Simulation summary

## gaseous W(NtBu)2Me2
PBE0-D3(BJ) results
dipole moment: 0.73 D
HOMO energy: -6.74 eV
calculated HOMO-LUMO gap: 5.53 eV
zero-point energy: 850.5 kJ/mol
standard entropy at 298 K: 588 J/(mol K)
harmonic wavenumber of the strongest infrared band: 1306 cm-1

## free pair of neutral cadmium and osmium atoms, lowest electronic state found, positive if the Os end is positive
scalar-relativistic r2SCAN results
dipole moment (0.4 Å apart): -0.02 D
dipole moment (0.45 Å apart): 1.62 D
dipole moment (0.5 Å apart): 1.14 D
dipole moment (0.6 Å apart): 1.16 D
dipole moment (0.7 Å apart): 2.83 D
dipole moment (0.8 Å apart): 1.38 D

## an isolated pair of neutral Cl and Au atoms, lowest electronic state found, positive if the Au end is positive
scalar-relativistic r2SCAN results
dipole moment (0.3 Å apart): 4.42 D
dipole moment (0.35 Å apart): 4.50 D
dipole moment (0.4 Å apart): 4.50 D
dipole moment (0.45 Å apart): 4.13 D
dipole moment (0.5 Å apart): 3.34 D
dipole moment (0.6 Å apart): 2.27 D

## an isolated pair of neutral Rb and Zr atoms, lowest electronic state found, positive if the Zr end is positive
scalar-relativistic r2SCAN results
dipole moment (0.7 Å apart): -0.98 D
dipole moment (0.8 Å apart): -0.95 D
dipole moment (0.9 Å apart): -0.65 D
dipole moment (1 Å apart): -0.25 D
dipole moment (1.1 Å apart): -0.86 D
dipole moment (1.2 Å apart): -0.52 D

## gaseous GaH
PBE0-D3(BJ) results
dipole moment: 0.47 D
HOMO energy: -5.97 eV
calculated HOMO-LUMO gap: 4.27 eV
zero-point energy: 9.4 kJ/mol
standard entropy at 298 K: 200 J/(mol K)
harmonic wavenumber of the strongest infrared band: 1572 cm-1

## gaseous AsH3
PBE0-D3(BJ) results
dipole moment: 0.23 D
HOMO energy: -7.91 eV
calculated HOMO-LUMO gap: 7.56 eV
zero-point energy: 57.3 kJ/mol
standard entropy at 298 K: 223 J/(mol K)
harmonic wavenumber of the strongest infrared band: 2213 cm-1

## gaseous CoOCp(CO)
ωB97X-D3(BJ) results
remark: a species has a lower, rearranged form
dipole moment: 3.30 D

## gaseous Al(iPr-guan)3, from the crystal with space group P-1, 2 formula units per primitive cell, hypothetical packing copied from the In analogue
rev-vdW-DF2 results
dipole moment: 0.03 D
lowest harmonic wavenumber: 49 cm-1
mean Al-N bond length: 2.036 Å

## gaseous Ge(guan)2, guan: N,N'-diisopropyl-2-dimethylamidoguanidinato
PBE0-D3(BJ) results
dipole moment: 2.01 D
HOMO energy: -5.26 eV
calculated HOMO-LUMO gap: 4.98 eV
zero-point energy: 1524.7 kJ/mol
standard entropy at 298 K: 824 J/(mol K)
harmonic wavenumber of the strongest infrared band: 1596 cm-1

## gaseous TiCl4(NMe3)
PBE0-D3(BJ) results
dipole moment: 5.31 D
HOMO energy: -8.48 eV
calculated HOMO-LUMO gap: 5.22 eV
zero-point energy: 341.3 kJ/mol
standard entropy at 298 K: 465 J/(mol K)
harmonic wavenumber of the strongest infrared band: 473 cm-1

## gaseous GaMe2(acac), acac: acetylacetonato
PBE0-D3(BJ) results
dipole moment: 2.93 D
HOMO energy: -6.69 eV
calculated HOMO-LUMO gap: 5.17 eV
zero-point energy: 485.1 kJ/mol
standard entropy at 298 K: 485 J/(mol K)
harmonic wavenumber of the strongest infrared band: 1660 cm-1

## gaseous CH3C(CH2)NCCH2
PBE0-D3(BJ) results
dipole moment: 1.53 D
HOMO energy: -6.74 eV
calculated HOMO-LUMO gap: 5.79 eV
zero-point energy: 277.2 kJ/mol
standard entropy at 298 K: 334 J/(mol K)

## gaseous TaCl4(O2CH), name: tetrachloro(formato)tantalum
ωB97M-V without VV10//ωB97X-D3(BJ) results
dipole moment: 1.81 D

## free pair of neutral zirconium and rhenium atoms, lowest electronic state found, positive if the Re end is positive
scalar-relativistic r2SCAN results
dipole moment (0.35 Å apart): -1.63 D
dipole moment (0.4 Å apart): -3.05 D
dipole moment (0.45 Å apart): -3.91 D
dipole moment (0.5 Å apart): -1.00 D
dipole moment (0.6 Å apart): -2.71 D
dipole moment (0.7 Å apart): -4.92 D

## gaseous Ti(SiHCl2)I3
ωB97X-D3(BJ) results
dipole moment: 2.04 D

## an isolated pair of neutral Cr and Tl atoms, lowest electronic state found, positive if the Tl end is positive
scalar-relativistic r2SCAN results
dipole moment (0.3 Å apart): -2.41 D
dipole moment (0.35 Å apart): 2.53 D
dipole moment (0.4 Å apart): 2.90 D
dipole moment (0.45 Å apart): 2.64 D
dipole moment (0.5 Å apart): 0.31 D
dipole moment (0.6 Å apart): -3.23 D